Relaxed structures from a DFT study of these cases:
- an O vacancy with added S near the interface of amorphous HfO2 on amorphous In2O3
- an O vacancy near the interface of amorphous HfO2 on amorphous In2O3

They can include metastable forms and reference structures, such as a clean host or a free molecule. Learned potentials proposed many of the starting structures, and made any amorphous part.

A periodic cell (Hf40In52O157S), relaxed in r2SCAN:
250
Lattice="11 0 0 0 11 0 0 0 26.2338" pbc="T T T"
Hf 7.718 8.117 0.22
Hf 5.628 5.429 0.315
O 9.518 7.143 0.273
O 5.8 9.454 0.267
O 10.939 4.514 0.377
In 1.791 5.603 0.492
O 3.903 6.366 0.474
O 1.002 0.821 0.585
In 9.786 0.211 0.67
O 7.679 0.871 0.74
O 2.652 3.625 1.002
O 2.712 9.654 1.124
In 4.226 8.248 1.267
In 5.678 0.329 1.401
In 0.665 2.871 1.463
O 3.72 1.241 1.599
O 6.505 7.126 1.561
O 8.661 9.369 1.634
In 10.762 8.286 1.863
O 9.822 1.932 1.983
In 7.867 2.89 2.03
O 1.521 7.129 2.012
O 5.554 4.611 2.118
In 2.061 0.14 2.474
O 6.039 2.022 2.612
In 4.149 3.074 2.666
O 0.889 4.62 2.878
O 8.156 4.747 3.134
O 0.234 10.068 3.068
O 4.31 7.487 3.295
O 5.649 10.211 3.263
O 1.221 1.874 3.356
In 6.268 6.141 3.426
In 7.569 9.326 3.36
In 10.123 5.34 3.626
In 2.363 6.406 3.726
O 10.022 7.433 3.673
In 10.125 1.426 4.083
O 8.137 2.106 4.074
O 3.392 4.546 4.103
O 7.182 7.689 4.468
O 2.696 10.572 4.532
In 6.295 1.033 4.593
O 4.233 2.085 4.617
In 1.525 3.53 4.644
In 4.277 9.099 4.739
O 10.338 3.423 4.943
O 8.059 10.61 4.881
In 0.841 9.583 5.053
In 7.985 3.865 5.226
O 2.3 7.982 5.186
O 6.199 5.222 5.34
O 1.108 5.554 5.459
In 8.991 7.569 5.574
O 9.147 5.546 5.685
O 10.693 0.401 5.792
In 4.663 3.821 5.779
O 6.577 2.622 6.145
O 5.148 10.869 6.085
In 3.219 0.903 6.197
O 1.758 2.532 6.478
O 4.756 8.183 6.535
O 10.539 8.771 6.463
In 8.965 10.356 6.756
In 10.662 4.634 6.862
In 2.345 6.644 6.878
O 3.97 5.348 7.095
In 5.761 6.492 7.134
O 7.905 8.415 7.165
O 4.181 2.492 7.418
In 0.331 1.441 7.664
O 1.944 10.827 7.672
O 9.812 2.95 7.81
In 5.775 9.618 7.791
In 6.051 1.683 7.909
O 7.429 0.077 8.056
O 1.356 4.981 8.132
O 7.049 5.378 8.363
In 2.76 3.529 8.53
O 9.652 5.74 8.457
O 1.678 7.651 8.509
O 10.071 10.92 8.53
In 0.515 9.344 8.608
O 4.791 0.217 8.934
O 6.03 7.88 8.924
In 8.182 7.255 8.968
O 1.519 2.006 9.411
In 9.074 3.914 9.547
In 0.412 6.288 9.552
O 10.029 8.172 9.585
O 6.662 2.531 9.699
In 2.846 0.015 9.816
O 4.102 4.271 9.9
In 8.56 0.199 10.018
In 6.119 4.601 10.026
O 3.739 9.1 10.64
O 1.146 10.03 10.554
O 9.399 2.046 10.712
O 10.739 4.597 10.654
O 6.747 10.279 10.789
In 5.574 1.044 10.912
In 5.65 8.355 10.963
O 7.854 7.585 11.076
In 0.472 2.645 11.174
O 7.839 4.515 11.332
O 3.617 1.233 11.409
O 5.575 6.149 11.415
O 0.768 7.026 11.498
In 9.844 8.257 11.685
In 3.742 5.054 11.765
O 2.025 3.885 11.88
In 2.132 8.688 11.918
O 9.165 10.291 11.866
O 6.865 1.337 12.491
In 8.331 2.82 12.542
In 7.411 6.265 12.669
In 0.198 5.422 12.806
O 0.922 1.414 12.922
In 2.993 2.349 13.099
O 10.265 3.614 13.065
O 5.96 8.711 13.091
In 7.293 10.36 13.107
O 4.629 3.722 13.192
O 9.433 6.829 13.258
O 0.243 8.976 13.28
S 3.129 6.672 13.376
In 10.405 10.889 13.432
O 3.318 9.491 13.527
O 9.226 1.521 14.07
O 7.314 3.534 14.356
O 1.596 3.858 14.423
O 6.297 6.12 14.489
O 8.824 9.456 14.534
Hf 4.627 8.341 14.649
O 3.624 1.177 14.744
Hf 0.127 2.569 14.674
Hf 5.491 4.198 14.921
O 0.491 6.236 14.868
In 2.229 10.546 14.872
Hf 10.45 7.981 15.039
O 6.867 0.338 15.142
O 0.423 0.46 15.288
Hf 2.272 5.473 15.547
O 1.258 8.758 15.64
Hf 7.986 2.111 15.703
O 6.364 8.544 15.731
O 9.71 3.499 15.791
O 3.629 3.961 15.968
O 3.906 9.77 16.105
Hf 4.953 0.648 16.226
O 9.011 6.427 16.152
O 3.462 7.146 16.166
O 5.929 2.56 16.347
Hf 8.052 9.964 16.427
Hf 7.078 6.833 16.486
O 9.135 0.709 16.66
O 0.956 2.4 16.675
O 5.78 5.274 16.76
O 9.96 9.098 16.82
Hf 9.362 4.715 17.3
Hf 2.339 8.475 17.295
O 1.724 5.051 17.403
Hf 0.112 0.756 17.453
O 6.288 10.72 17.508
O 8.067 3.173 17.58
O 3.669 1.157 17.679
Hf 2.612 3.108 17.666
O 7.744 8.315 17.785
O 1.514 10.351 17.834
Hf 6.296 3.94 18.104
O 0.731 7.458 18.104
O 7.653 5.595 18.315
O 4.428 3.421 18.589
O 10.6 4.461 18.797
Hf 9.975 8.579 18.825
O 8.541 10.281 18.843
O 1.487 1.61 19.012
O 10.053 1.566 19.06
Hf 6.597 9.64 19.125
O 3.174 8.997 19.15
Hf 2.923 0.102 19.37
Hf 1.217 5.81 19.367
O 5.818 7.813 19.374
O 2.131 3.856 19.631
O 3.165 6.224 19.585
O 9.062 7.196 19.913
O 4.956 10.658 19.931
Hf 0.225 2.912 20.136
O 6.138 4.441 20.152
Hf 7.144 6.393 20.236
O 10.567 9.895 20.234
Hf 8.94 0.567 20.431
Hf 4.089 3.634 20.549
Hf 4.02 7.658 20.497
O 7.2 1.775 20.593
O 0.498 7.407 20.614
O 3.681 1.665 20.787
O 7.193 10.225 21.062
O 0.291 4.887 21.187
O 1.961 10.705 21.227
O 8.438 5.112 21.301
O 9.571 2.466 21.368
Hf 5.617 0.743 21.531
O 5.468 6.64 21.507
Hf 0.86 9.067 21.728
Hf 7.453 3.466 21.843
Hf 9.912 6.502 21.837
O 1.089 2.433 21.988
O 3.192 4.691 21.993
O 7.795 7.569 22.003
O 2.785 8.043 22.044
O 5.371 2.815 22.175
O 9.329 0.089 22.375
O 10.016 8.498 22.63
O 4.261 10.906 22.745
Hf 2.466 1.031 22.82
Hf 8.046 9.53 22.887
Hf 1.319 4.409 23.011
O 6.453 4.765 23.202
O 0.678 6.444 23.178
Hf 10.221 1.753 23.302
Hf 6.453 6.793 23.371
O 6.794 0.298 23.54
O 8.207 2.777 23.549
Hf 4.439 4.361 23.626
O 6.143 8.821 23.63
O 0.805 0.569 23.832
O 2.98 2.791 23.814
O 1.161 9.014 23.823
O 9.248 6.248 23.891
O 10.753 3.624 23.989
O 4.538 6.406 23.951
Hf 2.614 7.282 24.005
O 2.481 5.191 24.518
Hf 5.016 10.281 24.546
Hf 10.467 7.846 24.68
O 8.574 8.98 24.789
O 3.121 0.398 24.866
O 9.344 1.105 25.046
O 3.516 8.872 24.961
Hf 7.403 1.733 25.104
In 9.368 4.693 25.29
O 6.907 6.538 25.38
O 4.959 3.834 25.514
O 5.452 1.102 25.585
O 1.257 7.324 25.598
Hf 1.744 10.085 25.555
In 3.5 2.211 25.88
O 7.769 3.622 26.201
O 10.854 9.475 26.228

A periodic cell (Hf40In52O157S, charge +5, net moment 1 μB), relaxed in r2SCAN:
250
Lattice="11 0 0 0 11 0 0 0 26.2338" pbc="T T T"
O 10.87 9.457 0.012
Hf 7.716 8.109 0.211
Hf 5.563 5.457 0.307
O 9.518 7.16 0.337
O 5.832 9.468 0.275
O 10.928 4.521 0.456
In 1.814 5.567 0.467
O 1.042 0.766 0.563
O 3.853 6.389 0.576
In 9.779 0.178 0.65
O 7.7 0.865 0.75
O 2.666 3.602 0.983
O 2.663 9.53 1.209
In 0.706 2.777 1.267
In 4.331 8.271 1.343
In 5.714 0.333 1.393
O 3.754 1.213 1.581
O 6.437 7.185 1.604
O 8.619 9.366 1.671
O 9.865 1.943 1.902
In 10.64 8.36 1.886
In 7.891 2.851 2.019
O 5.57 4.582 2.088
O 1.452 7.172 2.054
In 2.088 0.139 2.458
In 4.168 3.043 2.647
O 6.07 2.002 2.659
O 1.024 5.032 2.872
O 8.159 4.698 3.124
O 0.143 10.213 3.064
O 1.325 2.011 3.235
In 7.444 9.249 3.339
O 5.556 10.183 3.262
In 6.325 6.026 3.422
O 4.282 7.495 3.388
In 10.08 5.398 3.528
In 2.442 6.455 3.808
O 10.069 7.513 3.756
In 10.258 1.465 3.945
O 8.225 2.013 4.1
O 3.486 4.523 4.102
O 7.15 7.604 4.451
O 2.586 10.588 4.527
In 6.285 0.981 4.591
O 4.257 2.026 4.632
In 1.588 3.63 4.573
O 10.457 3.499 4.74
In 4.192 9.107 4.807
In 0.692 9.554 5.005
O 7.818 10.463 4.973
O 2.2 8.065 5.217
In 8.111 3.742 5.278
O 6.31 5.115 5.395
O 9.214 5.518 5.597
O 1.333 5.569 5.596
In 8.899 7.534 5.619
O 10.635 0.482 5.745
In 4.744 3.746 5.772
In 3.122 0.915 6.118
O 6.614 2.495 6.195
O 5.021 10.75 6.171
O 1.735 2.665 6.46
O 10.315 8.881 6.507
O 4.542 7.983 6.635
In 8.917 10.526 6.692
In 10.777 4.792 6.814
In 2.552 6.795 6.954
O 4.045 5.246 7.135
In 5.907 6.402 7.124
O 7.541 7.954 7.16
O 4.134 2.362 7.444
O 1.819 -0.001 7.65
In 0.224 1.595 7.558
O 9.727 3.128 7.619
In 5.622 9.454 7.828
In 5.954 1.49 7.9
O 7.343 10.885 8.091
In 2.77 3.653 8.306
O 1.383 5.146 8.298
O 9.582 5.91 8.282
O 10.017 0.045 8.515
O 1.563 7.766 8.478
In 0.456 9.474 8.589
O 7.045 5.234 8.688
O 4.654 0.031 9.086
In 8.077 7.237 9.079
O 5.927 7.809 9.094
O 1.39 2.24 9.343
In 8.88 4.056 9.37
In 0.191 6.454 9.485
In 2.657 0.52 9.636
O 6.475 2.39 9.708
O 9.937 8.276 9.726
O 3.954 4.431 9.877
In 8.487 0.258 9.998
In 5.93 4.387 10.228
O 1.381 10.106 10.446
O 9.265 2.171 10.577
O 10.459 4.78 10.608
In 2.83 5.807 10.848
O 6.726 10.246 10.855
In 5.488 0.942 10.964
O 3.703 7.788 10.96
In 0.302 2.842 11.113
In 5.727 8.362 11.089
O 7.74 7.424 11.228
O 3.556 1.441 11.374
O 7.65 4.466 11.435
O 1.073 6.881 11.429
O 1.896 4.13 11.836
In 9.615 8.341 11.797
In 2.07 8.766 11.863
O 9.129 10.406 11.868
O 5.5 5.915 12.021
O 6.754 1.374 12.525
In 8.302 2.773 12.516
O 0.86 1.5 12.781
In 0.192 5.421 12.796
In 7.59 6.047 12.899
S 4.216 6.165 12.914
In 2.823 2.496 13.032
O 10.229 3.625 13.03
O 6.004 8.801 13.145
O 0.24 8.949 13.132
In 7.324 10.458 13.2
O 9.529 6.808 13.284
In 10.468 10.9 13.409
O 3.293 9.205 13.484
O 4.094 4.848 13.817
O 9.218 1.513 14.034
O 7.22 3.555 14.329
O 1.644 3.739 14.397
O 8.942 9.44 14.526
O 3.737 1.199 14.558
Hf 0.101 2.534 14.683
O 6.42 6.165 14.671
O 0.781 6.305 14.671
Hf 4.777 8.283 14.711
In 2.371 10.54 14.772
Hf 10.54 7.991 15.071
O 6.943 0.344 15.159
O 0.547 0.466 15.183
Hf 5.542 4.247 15.229
Hf 2.373 5.333 15.552
O 1.318 8.801 15.574
Hf 8.034 2.139 15.712
O 9.704 3.551 15.722
O 6.468 8.542 15.805
O 3.495 7.053 15.889
O 4.001 9.761 16.005
O 3.687 3.786 16.055
Hf 5.011 0.65 16.211
O 9.151 6.445 16.18
O 6.02 2.535 16.425
Hf 8.142 9.982 16.468
O 9.227 0.744 16.602
Hf 7.211 6.834 16.611
O 0.943 2.384 16.678
O 10.059 9.137 16.823
O 5.858 5.245 16.922
Hf 9.448 4.693 17.34
Hf 2.347 8.459 17.266
O 1.786 5.009 17.363
Hf 0.164 0.718 17.467
O 6.323 10.712 17.494
O 3.698 1.107 17.632
O 8.168 3.14 17.602
Hf 2.651 3.007 17.735
O 7.886 8.318 17.821
O 1.575 10.291 17.815
O 0.789 7.425 18.053
Hf 6.421 3.861 18.268
O 7.776 5.556 18.363
O 4.51 3.364 18.62
O 10.694 4.433 18.799
O 8.587 10.318 18.794
Hf 10.027 8.567 18.85
O 1.556 1.562 19.001
O 10.129 1.538 19.056
O 3.269 8.955 19.059
Hf 6.643 9.634 19.133
O 5.9 7.779 19.341
Hf 2.989 0.043 19.393
Hf 1.284 5.793 19.387
O 2.189 3.828 19.64
O 3.222 6.215 19.566
O 9.098 7.216 19.954
O 5.002 10.603 19.955
Hf 0.281 2.882 20.159
O 6.184 4.448 20.219
O 10.596 9.885 20.241
Hf 7.197 6.403 20.308
Hf 8.985 0.557 20.429
Hf 4.074 7.653 20.49
O 7.232 1.782 20.557
Hf 4.134 3.59 20.579
O 0.541 7.399 20.581
O 3.729 1.622 20.789
O 7.263 10.202 21.045
O 0.353 4.865 21.188
O 2.016 10.653 21.205
O 8.508 5.085 21.309
O 9.618 2.439 21.366
O 5.505 6.681 21.538
Hf 5.679 0.718 21.561
Hf 0.899 9.039 21.746
Hf 7.511 3.449 21.864
Hf 9.966 6.476 21.857
O 1.141 2.402 21.989
O 3.248 4.68 22.006
O 7.842 7.53 22.045
O 2.825 8.013 22.036
O 5.421 2.782 22.195
O 9.367 0.069 22.372
O 10.058 8.47 22.647
O 4.294 10.876 22.744
Hf 2.511 0.995 22.822
Hf 8.094 9.512 22.894
Hf 1.371 4.38 23.02
O 6.496 4.758 23.194
O 0.727 6.418 23.175
Hf 10.273 1.712 23.305
Hf 6.488 6.78 23.417
O 6.824 0.294 23.497
O 8.279 2.786 23.568
Hf 4.492 4.33 23.631
O 6.193 8.806 23.659
O 0.846 0.513 23.812
O 3.03 2.758 23.809
O 1.198 8.968 23.841
O 9.301 6.216 23.93
O 10.84 3.57 24.038
O 4.588 6.369 24.032
Hf 2.65 7.255 24.012
O 2.515 5.165 24.535
Hf 5.042 10.259 24.546
Hf 10.49 7.816 24.706
O 8.607 8.961 24.804
O 3.148 0.355 24.888
O 9.371 1.058 25.031
O 3.549 8.845 24.984
Hf 7.442 1.719 25.095
In 9.394 4.615 25.271
O 6.933 6.505 25.429
O 4.983 3.827 25.532
O 5.491 1.089 25.566
O 1.284 7.298 25.624
Hf 1.783 10.024 25.564
In 3.559 2.184 25.857
O 7.822 3.556 26.195

A periodic cell (Hf40In52O157S, charge +6), relaxed in r2SCAN:
250
Lattice="11 0 0 0 11 0 0 0 26.2338" pbc="T T T"
Hf 7.723 8.189 0.211
Hf 5.579 5.512 0.324
O 9.527 7.211 0.292
O 5.833 9.519 0.253
O 10.944 4.635 0.507
In 1.808 5.721 0.492
O 3.892 6.485 0.508
In 9.815 0.259 0.649
O 1.042 0.862 0.581
O 7.698 0.925 0.748
O 2.66 3.722 1.011
O 2.757 9.696 1.135
In 5.681 0.387 1.379
In 0.723 2.91 1.401
In 4.302 8.333 1.364
O 3.726 1.302 1.577
O 6.483 7.252 1.634
O 8.642 9.408 1.659
In 10.713 8.367 1.849
O 9.883 2.014 1.911
In 7.881 2.833 1.976
O 1.47 7.235 2.031
O 5.491 4.651 2.102
In 2.082 0.174 2.467
O 6.026 2.063 2.649
In 4.12 3.095 2.675
O 8.114 4.683 3.073
O 0.894 4.837 3.071
O 0.132 10.235 3.052
O 5.548 10.181 3.22
O 1.304 1.977 3.327
In 7.434 9.209 3.297
In 6.226 6.07 3.437
O 4.26 7.46 3.381
In 9.996 5.475 3.461
In 2.343 6.41 3.709
O 9.997 7.591 3.765
In 10.237 1.408 3.944
O 8.187 1.905 4.017
O 3.406 4.51 4.171
In 6.248 0.925 4.536
O 7.031 7.634 4.504
O 2.56 10.48 4.533
O 4.224 1.954 4.63
In 1.491 3.603 4.685
In 4.156 9.019 4.829
O 10.311 3.381 4.934
In 0.632 9.437 4.952
O 7.764 10.391 4.984
In 8.034 3.684 5.124
O 2.13 7.925 5.213
O 6.25 5.036 5.348
O 9.068 5.54 5.491
In 8.788 7.556 5.649
O 10.63 0.43 5.751
In 4.705 3.655 5.775
O 1.255 5.43 5.92
In 3.093 0.832 6.102
O 6.61 2.413 6.163
O 4.987 10.648 6.2
O 1.768 2.609 6.518
O 10.229 8.863 6.517
In 10.521 4.724 6.735
O 4.474 7.876 6.681
In 8.882 10.564 6.667
In 2.533 6.747 7.016
In 5.881 6.282 7.08
O 4.054 5.136 7.177
O 7.404 7.839 7.233
In 0.224 1.564 7.55
O 4.138 2.253 7.468
O 1.788 10.951 7.649
O 9.747 3.07 7.749
In 5.941 1.341 7.839
In 5.587 9.325 7.86
O 7.315 10.745 8.122
O 9.524 5.89 8.233
In 2.799 3.591 8.313
O 9.956 0.061 8.508
O 1.466 7.808 8.469
In 0.334 9.474 8.518
O 7.03 5.171 8.687
O 1.787 5.318 8.781
O 4.638 10.916 9.119
In 7.954 7.172 9.169
O 5.816 7.748 9.245
O 1.399 2.215 9.337
In 8.861 4.007 9.4
In 0.097 6.455 9.433
In 2.639 0.472 9.594
O 6.574 2.189 9.665
O 9.803 8.236 9.758
In 8.428 0.248 9.994
O 4.003 4.184 10.028
In 5.965 4.184 10.157
O 1.249 10.143 10.402
O 9.284 2.114 10.622
O 10.42 4.762 10.568
In 2.73 5.726 10.636
In 5.45 0.865 10.964
O 6.69 10.16 10.993
In 0.301 2.855 11.068
In 5.641 8.283 11.232
O 3.584 7.704 11.312
O 3.503 1.251 11.405
O 7.632 4.4 11.39
O 0.979 6.827 11.381
O 7.648 7.366 11.389
In 1.841 8.697 11.68
O 1.855 4.119 11.814
In 9.504 8.327 11.839
O 9.095 10.407 11.882
O 5.542 5.963 12.124
O 6.686 1.396 12.547
In 8.302 2.722 12.478
S 4.246 5.441 12.682
O 0.847 1.566 12.771
In 0.248 5.421 12.819
In 2.855 2.477 12.98
O 10.191 3.689 13.038
In 7.706 5.849 12.998
O 0.258 8.981 13.094
O 4.603 4.027 13.207
In 7.26 10.461 13.197
O 9.565 6.808 13.323
O 5.598 8.983 13.259
In 10.5 10.956 13.329
O 9.23 1.554 14.014
O 3.942 6.199 13.991
O 7.358 3.769 14.285
O 1.68 3.87 14.371
O 8.943 9.435 14.519
O 3.671 1.21 14.58
Hf 0.145 2.616 14.626
O 6.461 6.288 14.725
O 0.793 6.393 14.682
Hf 4.967 8.106 14.933
O 7.003 0.373 15.142
Hf 10.592 8.062 15.059
O 0.41 0.534 15.163
Hf 5.577 4.308 15.197
In 2.306 10.795 15.327
O 1.448 8.844 15.467
Hf 2.374 5.475 15.582
Hf 8.09 2.217 15.658
O 9.772 3.573 15.736
O 4.138 9.788 15.774
O 6.574 8.561 15.895
O 3.725 3.956 15.953
Hf 5.103 0.683 16.144
O 9.244 6.47 16.213
O 3.489 7.163 16.235
O 6.052 2.607 16.279
Hf 8.213 10.051 16.473
O 9.211 0.835 16.619
O 1.024 2.388 16.622
Hf 7.341 6.842 16.698
O 10.155 9.255 16.808
O 5.919 5.294 16.92
Hf 2.305 8.442 17.331
Hf 9.506 4.707 17.353
O 1.764 5.026 17.361
Hf 0.139 0.803 17.478
O 3.758 1.162 17.545
O 6.341 10.744 17.473
O 8.169 3.192 17.56
O 1.706 10.455 17.551
Hf 2.678 3.083 17.71
O 8.004 8.379 17.837
O 0.734 7.45 18.023
Hf 6.453 3.927 18.275
O 7.844 5.596 18.388
O 4.54 3.419 18.57
O 10.721 4.47 18.82
O 8.612 10.408 18.778
Hf 10.028 8.62 18.857
O 1.586 1.629 18.968
O 10.145 1.642 19.049
O 3.191 9.073 19.055
Hf 6.68 9.692 19.129
O 5.93 7.835 19.269
Hf 3.037 0.146 19.388
Hf 1.293 5.84 19.415
O 3.205 6.361 19.496
O 2.233 3.89 19.62
O 9.074 7.32 19.986
O 5.019 10.606 19.961
Hf 0.316 2.944 20.184
O 6.179 4.531 20.203
O 10.675 9.983 20.151
Hf 7.2 6.48 20.344
Hf 8.988 0.658 20.425
O 7.241 1.867 20.53
O 0.526 7.469 20.541
Hf 4.091 7.763 20.457
Hf 4.169 3.651 20.563
O 3.791 1.68 20.718
O 7.295 10.281 21.025
O 0.383 4.924 21.178
O 2.036 10.756 21.185
O 8.524 5.149 21.292
O 9.64 2.513 21.363
O 5.501 6.801 21.507
Hf 5.702 0.777 21.568
Hf 0.922 9.121 21.712
Hf 7.514 3.527 21.868
Hf 9.971 6.547 21.865
O 1.169 2.476 21.992
O 3.26 4.736 21.97
O 2.822 8.101 21.978
O 7.84 7.587 22.065
O 5.427 2.847 22.183
O 9.397 0.138 22.342
O 10.063 8.552 22.604
O 4.297 10.967 22.731
Hf 2.51 1.07 22.848
Hf 8.106 9.591 22.889
Hf 1.382 4.45 23.037
O 6.486 4.855 23.149
O 0.751 6.502 23.13
Hf 10.265 1.794 23.324
Hf 6.466 6.876 23.434
O 6.83 0.38 23.463
O 8.27 2.84 23.548
Hf 4.486 4.415 23.622
O 6.193 8.903 23.626
O 0.844 0.611 23.833
O 3.021 2.85 23.809
O 1.203 9.075 23.792
O 9.335 6.294 23.92
O 10.831 3.659 24.039
O 4.567 6.459 23.965
Hf 2.643 7.346 23.978
O 2.522 5.255 24.522
Hf 5.036 10.333 24.545
Hf 10.498 7.92 24.68
O 8.607 9.036 24.787
O 3.152 0.458 24.871
O 3.545 8.941 24.92
O 9.354 1.108 25.018
Hf 7.437 1.796 25.093
In 9.426 4.745 25.328
O 6.922 6.583 25.425
O 4.986 3.907 25.518
O 5.49 1.162 25.56
O 1.291 7.407 25.572
Hf 1.79 10.12 25.558
In 3.531 2.282 25.875
O 7.831 3.63 26.172
O 10.879 9.534 26.221

A periodic cell (Hf40In52O157S, charge +5, net moment 1 μB), relaxed in r2SCAN:
250
Lattice="11 0 0 0 11 0 0 0 26.2338" pbc="T T T"
Hf 7.694 8.202 0.208
O 5.821 9.517 0.203
Hf 5.499 5.519 0.26
In 1.787 5.653 0.422
O 9.482 7.183 0.406
O 10.75 4.643 0.539
O 3.814 6.5 0.509
In 9.79 0.285 0.587
O 1.033 0.814 0.585
O 7.67 0.94 0.673
O 2.568 3.687 0.955
O 2.664 9.588 1.177
In 5.69 0.372 1.36
In 4.334 8.345 1.374
In 0.688 2.892 1.515
O 3.698 1.269 1.553
O 6.429 7.287 1.614
O 8.6 9.511 1.579
O 9.866 1.962 1.898
In 7.864 2.83 1.919
In 10.663 8.54 1.87
O 5.44 4.643 2.026
O 1.062 6.968 2.074
In 10.014 5.671 2.367
In 2.09 0.137 2.495
O 6.01 2.059 2.588
In 4.107 3.06 2.662
O 8.194 4.723 2.93
O 0.712 4.619 3.049
O 5.601 10.109 3.14
O 0.153 10.182 3.141
O 4.154 7.378 3.311
In 7.515 9.129 3.302
O 1.247 1.869 3.384
In 6.179 6.069 3.359
O 9.542 7.51 3.438
In 2.218 6.295 3.698
O 8.173 1.911 3.899
In 10.172 1.291 3.988
O 3.288 4.421 4.125
In 6.301 0.889 4.501
O 2.643 10.412 4.523
O 4.262 1.885 4.569
O 6.856 7.633 4.557
In 1.351 3.533 4.727
In 4.233 8.911 4.791
O 7.917 10.425 4.879
In 8.106 3.718 4.962
In 0.76 9.469 5.081
O 10.261 3.152 5.193
O 6.178 4.974 5.156
O 2.144 7.836 5.171
In 8.802 7.405 5.464
In 4.709 3.594 5.706
O 10.688 0.312 5.787
O 1.2 5.362 5.927
O 8.755 5.439 5.886
In 3.205 0.759 6.098
O 6.671 2.424 6.064
O 5.072 10.562 6.095
O 10.239 8.675 6.369
O 1.855 2.502 6.505
O 4.529 7.816 6.661
In 8.944 10.346 6.67
In 10.441 4.678 6.777
In 5.993 6.259 6.866
In 2.599 6.638 6.958
O 4.103 5.067 7.127
O 7.462 7.935 7.182
O 4.257 2.195 7.4
In 0.288 1.497 7.54
O 1.9 10.869 7.664
In 6.131 1.442 7.82
In 5.663 9.355 7.791
O 9.933 3.035 7.976
O 7.424 10.789 8.073
In 2.867 3.479 8.239
O 9.575 5.793 8.434
O 1.524 7.699 8.364
O 10.097 10.949 8.511
O 6.976 5.332 8.583
In 0.526 9.421 8.63
O 1.838 5.185 8.787
O 4.786 0.002 9.094
In 8.048 7.186 9.057
O 5.814 7.907 9.309
O 1.502 2.102 9.378
In 8.971 3.984 9.539
In 0.221 6.438 9.461
In 2.778 0.392 9.639
O 6.717 2.371 9.613
O 9.948 8.248 9.718
In 8.601 0.252 9.962
O 4.073 3.937 10.052
In 6.01 4.357 10.078
O 1.586 9.888 10.462
O 9.353 2.087 10.721
O 10.627 4.708 10.687
In 2.668 5.3 10.681
In 5.544 1.092 10.902
O 6.875 10.457 10.936
In 0.373 2.707 11.103
In 6.06 8.574 11.165
O 7.828 7.385 11.267
O 7.723 4.461 11.352
O 1.076 6.826 11.412
O 3.588 1.199 11.47
In 9.661 8.33 11.794
O 3.536 6.838 11.896
O 9.201 10.395 11.909
O 1.92 3.93 11.969
In 1.984 8.632 12.024
O 5.662 5.914 12.076
In 8.326 2.781 12.524
O 6.648 1.552 12.602
O 0.868 1.453 12.847
In 0.197 5.4 12.799
In 7.729 5.929 12.956
S 4.548 6.424 12.952
In 2.861 2.352 13.052
O 10.218 3.635 13.098
O 0.229 8.934 13.207
O 6.022 8.993 13.173
In 7.379 10.655 13.219
O 9.569 6.818 13.328
O 3.306 9.191 13.484
In 10.466 10.898 13.486
O 4.027 5.167 13.689
O 9.186 1.517 14.053
O 7.28 3.747 14.304
O 1.66 3.766 14.448
O 3.729 1.189 14.609
O 8.973 9.486 14.589
Hf 0.127 2.569 14.699
O 6.431 6.282 14.663
O 0.801 6.356 14.653
Hf 4.838 8.391 14.775
In 2.371 10.54 14.792
Hf 10.543 8.02 15.114
O 6.957 0.42 15.19
O 0.557 0.488 15.236
Hf 5.535 4.363 15.188
Hf 2.379 5.411 15.519
O 1.34 8.823 15.595
Hf 8.048 2.222 15.713
O 9.717 3.596 15.739
O 6.516 8.634 15.84
O 3.546 7.126 15.882
O 3.722 3.87 15.963
O 4.024 9.827 16.028
Hf 5.033 0.728 16.23
O 9.178 6.508 16.191
O 6.028 2.642 16.356
Hf 8.173 10.063 16.501
O 9.23 0.836 16.616
Hf 7.24 6.908 16.627
O 0.94 2.427 16.694
O 5.867 5.323 16.888
O 10.106 9.245 16.869
Hf 9.451 4.742 17.342
O 1.827 5.068 17.342
Hf 2.372 8.494 17.289
Hf 0.175 0.744 17.475
O 6.329 10.786 17.511
O 3.723 1.192 17.639
O 8.159 3.199 17.61
Hf 2.644 3.069 17.715
O 7.925 8.376 17.833
O 1.622 10.342 17.81
O 0.796 7.467 18.038
Hf 6.414 3.943 18.245
O 7.774 5.622 18.35
O 4.501 3.464 18.579
O 10.711 4.493 18.779
O 8.586 10.387 18.79
Hf 10.049 8.621 18.869
O 1.567 1.619 18.989
O 10.138 1.596 19.05
O 3.286 9.009 19.065
Hf 6.647 9.688 19.136
O 5.904 7.827 19.318
Hf 3.001 0.103 19.389
Hf 1.291 5.85 19.379
O 3.226 6.278 19.549
O 2.19 3.883 19.617
O 9.092 7.272 19.954
O 5.006 10.653 19.951
Hf 0.285 2.938 20.145
O 6.18 4.508 20.199
O 10.605 9.959 20.232
Hf 7.193 6.464 20.312
Hf 8.978 0.628 20.416
O 7.227 1.845 20.543
Hf 4.079 7.708 20.489
Hf 4.133 3.657 20.553
O 0.532 7.472 20.552
O 3.741 1.692 20.755
O 7.266 10.258 21.031
O 0.355 4.927 21.166
O 2.019 10.716 21.188
O 8.51 5.138 21.288
O 9.614 2.507 21.35
O 5.505 6.74 21.528
Hf 5.676 0.78 21.552
Hf 0.903 9.105 21.742
Hf 7.508 3.512 21.845
Hf 9.962 6.536 21.841
O 1.136 2.467 21.967
O 3.241 4.741 21.98
O 7.838 7.581 22.037
O 2.816 8.071 22.018
O 5.416 2.849 22.183
O 9.36 0.131 22.35
O 10.05 8.53 22.627
O 4.28 10.946 22.717
Hf 2.501 1.058 22.813
Hf 8.088 9.571 22.875
Hf 1.37 4.438 23.005
O 0.717 6.481 23.147
O 6.494 4.825 23.177
Hf 10.267 1.771 23.283
Hf 6.484 6.85 23.425
O 6.814 0.37 23.453
O 8.294 2.89 23.556
Hf 4.487 4.383 23.603
O 6.175 8.881 23.604
O 0.826 0.572 23.777
O 3.004 2.829 23.784
O 1.184 9.028 23.823
O 9.294 6.268 23.911
O 4.58 6.42 24.014
Hf 2.642 7.325 23.998
O 10.863 3.62 24.058
O 2.493 5.234 24.519
Hf 5.013 10.313 24.526
Hf 10.483 7.874 24.683
O 8.588 8.97 24.773
O 3.116 0.424 24.851
O 3.53 8.919 24.939
O 9.331 1.104 24.968
Hf 7.394 1.771 25.046
In 9.321 4.61 25.171
O 6.906 6.576 25.429
O 5.447 1.147 25.528
O 4.918 3.885 25.509
O 1.263 7.366 25.592
Hf 1.772 10.096 25.576
In 3.48 2.245 25.856
O 7.753 3.609 26.124
O 10.84 9.521 26.177
